Simulation summary

compound & symmetry & case & method & remark & (+3/+2) charge transition level above the VBM at +2% biaxial strain in the (001) plane [eV] \\
\hline
hexagonal La2O3 & P-3m1 & Zr on La's site next to a vacancy of O, in its lowest form at each charge & HSE06 & the supercell may bias an open shell's anisotropy; a charge isn't stable at this strain; not checked against measurements & 4.041 \\